{"compound": "YTiNO2", "space_group": "I212121", "system": "neutral Ti vacancy, 40-atom cell", "method": "HISS", "remark": "doubtful", "calculated widest gap near the Fermi level [eV]": 1.984}